First-principles data

1. ScAgP2O7 in C2, As_P, 1 out of 6: DD-PBE0 calculated largest Eg near the Fermi energy 5.936 eV, calculated HOMO-LUMO gap 5.936 eV